Computed values

At the WC level, Nb₆CN₂ (P-31m) shows a density of states within about 0.2 eV of the Fermi level of 0.369 states/eV per atom.

According to SCAN+rVV10, OsInOCl₄ (C2/m) has a density of states within about 0.2 eV of the Fermi level of 0.306 states/eV per atom.